Simulation summary

DFT (r2SCAN) gives an In atom (bonded to 7 O; to 6 O without the defect; 3.96 Å from the defect) at an O vacancy holding two H (charge 0; as two H on metals; the missing O was bonded to 2 Ga and 1 Zn; nearest metals Ga at 1.7 Å, Zn at 2.6 Å, Ga at 2.6 Å, Ga at 3.1 Å and Ga at 3.1 Å) in amorphous InGaZnO_x (In/Ga/Zn molar ratio 1/2/1) (remark: such values missed their lab check, which had only other elements; a learned potential made the glass; includes a lasting rearrangement of the glass) a C_Q(¹¹⁵In) of -157 MHz and an EFG asymmetry parameter η of 0.76.
DFT (r2SCAN) predicts that an In atom (bonded to 5 O; 3.64 Å from the defect) at an O vacancy with one H 4.4 Å away (charge -1; as H on metal; the missing O was bonded to 2 In and 2 Zn; the metals nearest to the vacant site are In at 1.8 Å, In at 2.0 Å, Zn at 2.2 Å, Zn at 3.2 Å and In at 3.5 Å) in In-Zn-O in the amorphous phase (In:Zn at. ratio 2:1) (remark: such values missed their lab check, which had only other elements; a learned potential made the glass; the structure isn't a minimum in HSE06; it may ionize in a larger cell; metals trap two of the electrons, and in HSE06 such forms are almost never as stable as charge +1) has a C_Q(¹¹⁵In) of -249 MHz and an EFG asymmetry parameter η of 0.84.
DFT (r2SCAN) predicts that an In atom (bonded to 6 O; 2.86 Å from the defect) at interstitial H (charge +1; as a hydroxyl; nearest metals Ga at 2.4 Å, Zn at 2.5 Å, In at 2.9 Å, Zn at 3.0 Å and Ga at 3.3 Å) in amorphous InGaZnO4 cooled from the melt at 3 K/ps (remark: such values missed their lab check, which had only other elements; a learned potential made the glass) has a C_Q(¹¹⁵In) of 194 MHz and an EFG asymmetry parameter η of 0.78.
LAK on r2SCAN geometries gives an In atom (bonded to 5 O; 3.99 Å from the defect) at interstitial H (charge +1; as a hydroxyl; nearest metals In at 2.4 Å, In at 2.7 Å, In at 2.7 Å, In at 2.8 Å and In at 2.8 Å) in amorphous In2O3 (a-In2O3) (remark: such values missed their lab check, which had only other elements; a learned potential made the glass) a C_Q(¹¹⁵In) of -154 MHz.